formula, symmetry, theory, remark, formation energy [eV/atom]
PtPdTe4, P21/c, optB86b-vdW, doubtful: it includes the strain energy of another functional's geometry, -0.28
Bi2Sb4O8Te, #2, MACE-MPA-0 (machine-learned potential), -, -1.28
AlInPdBa, #160, HSE06, -, -0.60
Hg4Na4Te3Se, #8, PBEsol, -, -0.46